First-principles data

According to LAK ΔSCF on r²SCAN geometries, an In atom (neighbours O at 2.07, 2.22, 2.25, 2.26 and 2.31 Å; H at 1.88 Å; nearest metal Ga at 2.97 Å; 1.88 Å from the defect) at an O vacancy holding one H (charge -1; as H on metal; the missing O was bonded to 2 In and 1 Ga; nearest metals Ga at 1.6 Å, In at 1.9 Å, In at 2.3 Å, In at 3.2 Å and Zn at 3.3 Å) in amorphous mixed oxide of indium, gallium and zinc in the atomic proportions 1:2:1 (remark: not checked against measurements; a learned potential made the glass; metals trap two of the electrons, and in HSE06 such forms are almost never as stable as charge +1; without the cell's charged background, about 0.2 eV higher per unit of positive charge) has an In 3d binding energy relative to the average for indium in the defect-free film of 0.11 eV.